Computed values

Q: What does HISS give for the Zr-S pair (Zr_{Si}–S_{O}) in low quartz (O2Si) (net spin 1 μB at charge +3 and 0 μB at charge +2, in a metastable form at charge +2) (remark: it has rearranged away from the named sites; an unsure charge correction; such values missed their lab check)?
A: The Franck–Condon shift dFC in charge state +3, from the geometry of charge state +2 is 2.01 eV and the Franck–Condon shift dFC in charge state +2, from the geometry of charge state +3 is 1.52 eV.

Q: What does PBE0-D3(BJ)//ωB97X-D3(BJ) give for the gas-phase dissociation Ti(OMe)4(OMe2) → Ti(OMe)4 + Me2O (remark: not checked against measurements)?
A: The bond dissociation energy at 0 K is 0.29 eV.

Task: estimate the r²SCAN+rVV10 on rescaled r²SCAN geometries result for one I atom captured by the Ti monovacancy in NTi2 (P42/mnm) (remark: not checked against measurements; the lowest interstitial has a host atom off its site, which may take a high barrier to reach; in the undisturbed crystal it would dissolve less, bind to vacancies more strongly and perhaps move faster; the small cell strains the interstitial, raising its energy).
Answer: common logarithm of the vacancy content per matrix atom that puts half of the I in I–vacancy complexes at 100 °C -75.4, common logarithm of the vacancy content per matrix atom that puts half of the I in I–vacancy complexes at 400 °C -42.0 and common logarithm of the vacancy content per matrix atom that puts half of the I in I–vacancy complexes at 800 °C -26.5

Q: What does rev-vdW-DF2 give for Al(CH3)2 adsorbed on Al/Sc-terminated Al3Sc(111) precovered with 2.5 (MeCp) per nm² (2.03 nm² cell) (remark: the surface itself rearranges; may include a further rebuilding of the surface)?
A: The d_min(Al_ads-Al_surf) is 2.65 Å, the closest Al(ads)–Sc(surf) contact is 2.82 Å, the closest C(ads)–Sc(surf) contact is 2.79 Å, the longest intra-adsorbate Al-C bond length is 2.01 Å and the longest intra-adsorbate C-H bond length is 1.11 Å.

Task: estimate the result of a collision-limit estimate on r²SCAN-D4//PBE0-D3(BJ) with Lindemann falloff for the gas-phase reaction Ru(Me-amd)2(CO)2 → Ru(Me-amd)2(CO) + CO (Me-amd: N,N'-dimethylacetamidinate) (remark: not checked against measurements).
Answer: common logarithm of an upper bound to k in s⁻¹ at 300 °C, N2 bath gas at 100 Pa 0.0

Q: What does r2SCAN meta-GGA give for an O atom (bonded to 2 In and 2 Zn; 2.97 Å from the defect) at an O vacancy holding one H (charge +1; as H on metal; the missing O was bonded to 4 In; nearest metals In at 2.1 Å, In at 2.2 Å, In at 2.4 Å, In at 2.7 Å and Zn at 3.0 Å) in amorphous indium gallium zinc oxide with an atomic ratio of In:Ga:Zn = 2:1:3 (remark: such values missed their lab check; a learned potential made the glass)?
A: The C_Q (e²qQ/h) of ¹⁷O is -3.63 MHz and the η (EFG) is 0.31.

Q: What does PBEsol on HSE06 geometries give for the vacancy-C pair (V_{N}–C_{N}) in BN (F-43m) (charge -1, spin 1/2, about Cs symmetry, nucleus: B with 3 N at 1.53 to 1.60 Å, with the most spin) (remark: the sign means little, as η is near 1)?
A: The ¹¹B nuclear quadrupole coupling eQV_zz/h is 0.33 MHz.

Q: What does RPBE on rescaled r²SCAN geometries give for an extra He atom in amorphous Ti37Al27C36 (mean over cells, most stable site half filled in equilibrium with ideal He gas) (remark: not checked against measurements; a site's energy may be too low, if the glass itself settled; a cell of the glass isn't fully settled; a most stable site has a host atom moved to another place, and a lower one may have been missed; a learned potential made the glass)?
A: The log10 of the gas pressure in bar at 25 °C is 32.7, the log10 of the gas pressure in bar at 100 °C is 27.4 and the log10 of the gas pressure in bar at 400 °C is 17.9.

Q: What does HSE06 ΔSCF on r²SCAN+rVV10 geometries give for a surface Hf atom (bonded to 5 O, and to F of the adsorbate; 0.9 Å below the adsorbate-free surface's top heavy atom; one of 2 alike) beside reacted XeF2 (split into Xe (on Hf) and 2 × F (on Hf)) on bare monoclinic-phase HfO2 (001) substrate (coverage 0.95 per nm²) (remark: its lab check passed, but had no case like this; the surface is metastable, as it has a lower form; other products may be lower; less sure for a transition metal in a compound)?
A: The Hf 4f7/2 chemical shift referenced to the substrate's own Hf 4f7/2 line is -0.17 eV.

Q: What does r²SCAN+rVV10 with HSE06 band edges give for a Ru interstitial defect (Ru_{i}) in rocksalt PbSe (Fm-3m) (remark: a lower state may be missing; this method missed its lab check)?
A: The lowest stable defect charge state is 0.00 e.

Task: estimate the r2SCAN meta-GGA result for Si at the Σ13 (431)[-111] STGB in fcc Cu (one solute atom per 0.98 nm²) (remark: not checked against measurements).
Answer: surface segregation energy from a substitutional site in bulk Cu, solute at its most stable site on either fracture surface (negative if bound) -0.48 eV

Task: estimate the HSE06 hybrid DFT result for a W atom occupying a Ga lattice site (W_{Ga}) in wurtzite GaN (charge +2, spin 1/2, about Cs symmetry, nucleus: Ga with 4 N at 1.91 to 2.06 Å, 3.2 Å from the atom with the most spin, mean of 2 alike).
Answer: e²qQ/h for ⁶⁹Ga 37.0 MHz, quadrupole asymmetry parameter 0.25, site spin magnetisation (Voronoi-cell integration) 0.004 electrons, PAW-sphere s spin population of the atom 0.002 electrons and p-projected spin magnetization within the atom's PAW sphere 0.002 electrons

Task: estimate the HSE06 on r²SCAN geometries result for an In atom (with a share of the trapped electrons; neighbours O at 2.15, 2.20, 2.25 and 2.29 Å; nearest metal In at 2.90 Å; 2.04 Å from the defect) at an O vacancy holding one H (charge -1; as H on metal; the missing O was bonded to 4 In; nearest metals In at 1.6 Å, In at 2.0 Å, In at 2.3 Å, In at 2.7 Å and In at 3.8 Å) in amorphous indium gallium zinc oxide with an atomic ratio of In:Ga:Zn = 4:1:1 (remark: such values missed their lab check, which had only other elements; a learned potential made the glass; it may ionize in a larger cell; metals trap two of the electrons, and in HSE06 such forms are almost never as stable as charge +1; the sign means little, as η is near 1).
Answer: quadrupole coupling constant C_Q of ¹¹⁵In 316 MHz and η (EFG) 0.92

Task: estimate the RPBE on r²SCAN geometries result for vacancy-mediated migration of Cd in CMo2 (Pbcn) (on Mo's site, paired with a vacancy of Mo, axes a < c < b) (remark: not checked against measurements; activation energies built on it missed their lab check).
Answer: migration energy for three-dimensional diffusion 3.11 eV and highest saddle-point energy for solute jumps, relative to the most stable solute–vacancy pair 1.10 eV

Q: What does PBEsol ΔSCF on HSE06 geometries give for an added Cl atom (bonded to 1 Zn at 2.43 Å and 2 In at 2.72 to 2.75 Å; 2.5 Å into the amorphous InGaZnO4 from the interface) at an O vacancy with added Cl (charge +1; 2.5 Å into the amorphous InGaZnO4 from the interface) in a stack of a-SiO2/a-InGaZnO4 stack (remark: atoms' shifts narrowly missed their lab check; one small model of the interface; includes a wider rearrangement of the stack)?
A: The XPS binding energy of Cl 2p3/2 from the valence-band edge of amorphous InGaZnO4, with single-line calibration to experiment is 197.80 eV.

Task: estimate the r2SCAN meta-GGA result for the Si-Sb pair (Si_{Ge}–Sb_{Ge}) in diamond-cubic Ge (Fd-3m) (at the measured lattice, charge +1, C3v symmetry, local vibrational mode: the 2nd highest of 2, mainly a stretch of Sb-Si).
Answer: harmonic vibrational frequency shift on substituting ³⁰Si for the defect's ²⁸Si -10.0 cm-1